Computed values

compound & symmetry & theory & result \\
\hline
In$_{2}$Se & Fmm2 & rSCAN & N(E) within ~0.2 eV of E$_{F}$ 0.237 states/eV per atom; mean carrier speed at the Fermi energy 6.996 10⁵ m/s \\
CdPbTe2 & P4/mmm & SG4 & E$_{f}$ -0.27 eV atom⁻¹ \\